Compound; Space group; Case; Functional; Remark; Result
hexagonal-phase La2O3(0001), bare; -; band of the symmetric C-H stretch of CH3 bonded to N (one mode per cell) at the reacting site after the step SiMe3(NMe2) → SiMe3* + NMe2*, lateral cell size 1.2 nm²; rev-vdW-DF2; "not checked against measurements; the product may have lower forms"; infrared intensity (per cell, field normal to the surface) 19 km/mol
equilibrium [Ce(HSO4)(H2O)8]³⁺ ⇌ [Ce(SO4)(H2O)7]²⁺ + H2O + H⁺ in aqueous solution; -; ligand, in any protonation state: sulfate; ωB97M-V/C-PCM//B3LYP-D4 with no outer waters and a literature proton hydration energy; the same calculation in ωB97M-V/SMD missed its lab check; pKa at 25 °C -20.2
a single Hf adatom on monolayer 1T-HfS2; -; -; rev-vdW-DF2; the same calculation in r2SCAN+rVV10 missed its lab check on metal adatoms; adsorption energy from the free atom (negative if bound) -5.033 eV
α-cristobalite SiO2(101) slab with 4.9 single Si–OH groups per square nanometer of surface; -; "reaction O-La(iPrCp)2* + H2O + H2O → O-La(iPrCp)(OH)* + iPrCpH + H2O (co-reactant's ligand exchange; following O-H* + La(iPrCp)3 → O-La(iPrCp)2* + iPrCpH; the grafted La is bonded to two O and two OH of the surface), periodic cell with a 1.63 nm² cross section"; RPBE//r²SCAN+rVV10; "r2SCAN+rVV10 missed its lab check on barriers; a higher saddle may lie on the way"; "activation barrier (from the adsorbed state) 1.31 eV; transition-state energy (relative to the separated reactants) 0.56 eV; reverse barrier (from the adsorbed products) 1.05 eV; overall barrier (largest rise from any state to a later one, desorption included) 1.31 eV"
shorted VN/PbZr0.5Ti0.5O3/VN ferroelectric capacitor (tetragonal P4mm film, all layers (001)-oriented); -; 17 cation planes thick, ending in PbO, ordered alloy, rock-salt VN strained to fit the film, abrupt single-domain model; r²SCAN+rVV10; "the same calculation in HSE06 missed its lab check; carriers spilled into the film in r2SCAN+rVV10, so barriers and fields reflect a pinned band edge, not the interface"; "electron barrier (interface that the polarization points away from) -0.15 eV; electron barrier (interface that the polarization points toward) 0.61 eV; hole barrier (interface that the polarization points away from) 2.95 eV; hole barrier (interface that the polarization points toward) 2.19 eV"
the third transition state in the aqueous cleavage of the Si-N bond of SiF2-NH in the ring SiF2NH(SiH2NH)3 (a cluster model of silicon nitride) by acid hydrolysis with H3O⁺; -; "3 further explicit waters, etchant at 1 mol/L, associative path; at this point: Si-N breaks"; ωB97M-V/SMD//B3LYP-D4; -; "Si-N Wiberg bond order (bond to the leaving group) 0.20; intrinsic atomic orbital charge on the central Si 1.96 e; intrinsic atomic orbital charge on the leaving N -0.99 e"
NbAl3; I4/mmm; D022 structure, in uniaxial strain normal to (001), lateral lattice held; RPBE; past the first instability in r2SCAN; "true tensile stress (at 18% tensile strain) 26.5 GPa; true tensile stress (at 21% tensile strain) 27.5 GPa; true tensile stress (at 24% tensile strain) 27.8 GPa; true tensile stress (at 27% tensile strain) 27.4 GPa; true tensile stress (at 30% tensile strain) 26.7 GPa"
a bilayer of GaSe-type GaInS2 (S-In-Ga-S from the bottom) on SnSe2 in AbC BccB stacking; -; sites lettered from the bottom, anions in capitals, strained to a common lattice; rev-vdW-DF2 with spin-orbit coupling; not checked against measurements; calculated band gap 0.5 eV
a-InGaZnO (In:Ga:Zn = 4:1:1); -; "O atom (neighbours In at 2.09 Å (which has 5 O), In at 2.10 Å (5 O), In at 2.13 Å (5 O), In at 2.26 Å (5 O); 2.72 Å from the defect) at an O vacancy (charge 0; the missing O was bonded to 3 In and 2 Zn; nearest metals In at 1.5 Å, In at 2.3 Å, In at 2.4 Å, Zn at 2.4 Å and Zn at 2.5 Å)"; LAK with a full core hole on r²SCAN geometries; "such values missed their lab check; a learned potential made the glass"; "shift of the onset of the O K-edge absorption (relative to the same atom without the defect) -0.24 eV; shift of the centroid of the O K-edge absorption (relative to the same atom without the defect) -0.01 eV"
Al2O3 film on the GaN(0001) substrate; -; "O atom (bonded to 3 Al at 1.77 to 1.99 Å; 2.5 Å from the defect's centre; 4.2 Å into the amorphous Al2O3 from the interface at the N face (000-1) of GaN) at interstitial H (charge -1; 4.2 Å into the amorphous Al2O3 from the interface at the Ga face (0001) of GaN) in a stack"; r²SCAN ΔSCF on HSE06 geometries; "atoms' shifts narrowly missed their lab check; one small model of the interface; the glass has partly ordered"; core-level O 1s binding-energy shift (relative to the same atom without the defect) -1.03 eV
the gas-phase protolysis InH(CH3)2 + H2 → InH2(CH3) + CH4; -; -; transition-state theory with Eckart tunneling on PBE0-D3(BJ)//ωB97X-D3(BJ); the same calculation in ωB97M-V missed its lab check on rates; "log10 of the rate constant in cm³ molecule⁻¹ s⁻¹ (100 °C, high-pressure limit) -29.2; log10 of the rate constant in cm³ molecule⁻¹ s⁻¹ (200 °C, high-pressure limit) -25.8; log10 of the rate constant in cm³ molecule⁻¹ s⁻¹ (300 °C, high-pressure limit) -23.4; log10 of the rate constant in cm³ molecule⁻¹ s⁻¹ (400 °C, high-pressure limit) -21.7"
a shorted capacitor of polar (Pca21) ZrO2 (001) between Ti-ended TiN(111) electrodes; -; 8 cation planes thick, rock-salt TiN strained to fit the film, abrupt single-domain model, polarization counted from cubic fluorite, with 1/2 O removed for each outermost cation at its top interface, polarized toward the top interface, at the interface that the polarization points away from; r²SCAN+rVV10; not checked against measurements; "areal density of contacts from the film's O to the electrode's Ti 22.5 per nm²; shortest length of contacts from the film's O to the electrode's Ti 2.08 Å; mean length of contacts from the film's O to the electrode's Ti 2.15 Å; areal density of contacts from the film's Zr to the electrode's Ti 26.3 per nm²; shortest length of contacts from the film's Zr to the electrode's Ti 2.92 Å; mean length of contacts from the film's Zr to the electrode's Ti 3.45 Å"